elpasolite-type InAgCs$_{2}$F$_{6}$, +1.5% uniaxial strain along [001] / GLLB-SC / calculated band gap 5.00 eV
cubic intermetallic ScRuZn$_{2}$ (space group Fm$\bar{3}$m) / WC / calculated band gap 0.00 eV